DFT results

* pyrite-type rhodium diselenide (110) [Pa-3], terminated by a half layer of Se over RhSe and Se: DFT-r2SCAN work function 5.17 eV
* MnFeSi2 (100) [P2_1], terminated by FeSi over Si: DFT-r2SCAN work function 4.51 eV